MgO (space group Fm-3m), B on Mg's site next to F on O's site, charge +1, spin 1/2, about Cs symmetry, nucleus: B with 3 O at 1.51 to 1.53 Å and 3 Mg at 2.53 to 2.54 Å, part of the defect and with the most spin
functional: DFT-HSE06
nuclear quadrupole coupling constant of ¹¹B: -1.29 MHz
nuclear quadrupole coupling asymmetry η: 0.15
site spin magnetisation (Voronoi-cell integration): 0.644 electrons
integrated s spin density inside the atomic PAW sphere: 0.119 electrons
p contribution to the site's PAW-sphere spin magnetisation: 0.267 electrons

zircon-type HfSiO4, (P_Si + V_O) complex, charge +1, atom: O with 1 P at 1.60 Å and 2 Hf at 2.27 Å, 1.6 Å from the defect
functional: r2SCAN ΔSCF
remark: such values missed their lab check
E_B(O 1s) − E_B(O 1s, perfect crystal): 0.63 eV
O 1s initial-state CLS vs. defect-free bulk: 0.92 eV
screening contribution to the O 1s binding-energy shift with respect to the pristine crystal: -0.29 eV

AbC BcA-stacked parallel GeI2 bilayer, sites labeled bottom to top, uppercase for anions and lowercase for cations
functional: r2SCAN+rVV10
remark: not checked against measurements
valence band maximum with respect to the top-side vacuum level, at 0.24 of the Γ→K distance: -5.964 eV
fraction of the VBM probability density in layer 1 from the bottom: 50 %
fraction of the VBM probability density in layer 2 from the bottom: 50 %
CBM at Γ vs. vacuum (top surface): -3.641 eV
proportion of the conduction-band-edge state localised in layer 1 from the bottom: 50 %
proportion of the conduction-band-edge state localised in layer 2 from the bottom: 50 %

gas-phase Cl-atom elimination from MoCl5(thf), leaving MoCl4(thf), thf: tetrahydrofuran
functional: PBE0-D3(BJ)//ωB97X-D3(BJ)
remark: not checked against measurements
0 K bond dissociation energy: 1.83 eV

CCHCHC* on Rh(100)
functional: rev-vdW-DF2
smallest bond length between C of the adsorbate and Rh of the surface: 2.05 Å
longest intra-adsorbate C-C bond length: 1.45 Å
d(C–H) in the adsorbate: 1.09 Å

a-InGaO (In:Ga = 1:5), Ga atom (bonded to 4 O; 2.85 Å from the defect) at interstitial H (charge -1; as H on metal; nearest metals Ga at 1.5 Å, Ga at 2.7 Å, Ga at 2.8 Å, Ga at 2.9 Å and Ga at 3.1 Å)
functional: LAK on r2SCAN geometries
remark: such values missed their lab check; a learned potential made the glass; usually not the lowest form at this charge
nuclear quadrupole coupling constant C_Q of ⁷¹Ga: 22.4 MHz

HfO2 (space group Pca21), F on O's site next to a vacancy of O, charge 0, spin 1/2, on the O site with 3 Hf at a mean 2.10 Å and the O site with 4 Hf at a mean 2.18 Å, about C1 symmetry, nucleus: Hf with 7 O at 2.03 to 2.26 Å, 5.9 Å from the atom with the most spin
functional: DD-PBE0 on HSE06 geometries
remark: hardly checked against measurements for such a metal; the electron may be partly the host's own; the orbital term is left out, and may be large; the isotropic part lacks core polarization
Hf-177 isotropic HFCC: 9.33 MHz
¹⁷⁷Hf dipolar HFC A_dip (A∥ = A_iso + 2A_dip): 0.43 MHz

gaseous W(CO)3(PH3), name: tricarbonyl(phosphine)tungsten
functional: CCSD(T)//ωB97X-D3(BJ)
remark: not checked against measurements
vertical ionization potential: 7.70 eV
adiabatic ionisation potential (AIP): 7.53 eV
vertical electron affinity (VEA): 1.41 eV
EA_ad: 1.56 eV
anion vertical detachment energy: 1.60 eV